DFT results

crystal; system; functional; remark; result
wz-ZnS with a cation-site Cd concentration of 8.33%; stress-free, Zn44Cd4S48 SQS supercell, one configuration, monodomain; HSE06 hybrid DFT; not checked against measurements; "piezoelectric constant e33 0.18 C/m²; piezoelectric constant e31 -0.14 C/m²; piezoelectric constant e15 -0.10 C/m²; piezoelectric constant e31,f of a clamped film -0.20 C/m²"
polar orthorhombic (space group No. 29) Hf0.5Zr0.5O2 co-substituted with La (12.5% of cation sites) and Ti (6.25% of cation sites) plus compensating O-site vacancies (3.12% of O sites); stress-free, one Hf13Zr13La4Ti2O62 SQS, monodomain, 1 = long axis, 3 = polarization direction with fluorite as the nonpolar reference; r2SCAN+rVV10; "not checked against measurements; functionals disagree widely"; piezoelectric constant e33 -0.05 C/m²
Pca2₁ Hf0.5Zr0.5O2 with Y on 9.38% and V on 9.38% of the cation sites; stress-free, one Hf13Zr13Y3V3O64 SQS, monodomain, 1 = long axis, 3 = polarization direction with fluorite as the nonpolar reference; DFT-LDA; "not checked against measurements; functionals disagree widely"; piezoelectric constant e33 -1.58 C/m²
Pca2₁ ZrO2 with Ca on 6.25% and Nb on 12.5% of the cation sites; stress-free, one Zr26Nb4Ca2O64 SQS, monodomain, 1 = long axis, 3 = polarization direction with fluorite as the nonpolar reference; r2SCAN meta-GGA; not checked against measurements; "piezoelectric constant e33 -1.37 C/m²; piezoelectric constant e31 -2.33 C/m²; piezoelectric constant e32 -2.01 C/m²; piezoelectric constant e15 -0.24 C/m²; piezoelectric constant e24 1.08 C/m²"
GaN (wurtzite), Be content 4.17% and Si content 4.17% of cation sites; stress-free, Ga44Be2Si2N48 SQS supercell, one configuration, monodomain; HSE06 hybrid DFT; not checked against measurements; "piezoelectric constant e33 0.73 C/m²; piezoelectric constant e31 -0.39 C/m²; piezoelectric constant e15 -0.26 C/m²; piezoelectric constant e31,f of a clamped film -0.57 C/m²"
Pca2₁ HfO2 with Ba on 3.12% and Mo on 3.12% of the cation sites; stress-free, one Hf30BaMoO64 SQS, monodomain, 1 = long axis, 3 = polarization direction with fluorite as the nonpolar reference; r2SCAN+rVV10; "not checked against measurements; functionals disagree widely"; piezoelectric constant e33 -1.70 C/m²
HfO2 (polar orthorhombic Pca2₁) doped with Lu on 6.25% of the cation sublattice and charge-balanced by vacancies on 1.56% of O sites; (111) film, +2% biaxial strain, Hf30Lu2O63 SQS cell, single domain, axis 1 = long axis, axis 3 ∥ P (fluorite reference); r2SCAN+rVV10; not checked against measurements; "piezoelectric constant e33 -1.26 C/m²; piezoelectric constant e31 -2.26 C/m²; piezoelectric constant e32 -1.60 C/m²; piezoelectric constant e15 -0.36 C/m²; piezoelectric constant e24 0.63 C/m²"